First-principles data

r²SCAN+rVV10 run on monolayer of In2Se3 based on the α-In2Se3 structure, uniform polarization reversal at fixed lattice, starting with the fourfold metal below and sixfold above, s is the path length over all atoms (remark: not checked against measurements) finished: height of the middle anion above the metals' mean at s = 0.27 Å = 0.41 Å, height of the middle anion above the metals' mean at s = 0.55 Å = 0.39 Å, height of the middle anion above the metals' mean at s = 0.83 Å = 0.36 Å, height of the middle anion above the metals' mean at s = 1.12 Å = 0.31 Å, height of the middle anion above the metals' mean at s = 1.41 Å = 0.26 Å, height of the middle anion above the metals' mean at s = 1.69 Å = 0.19 Å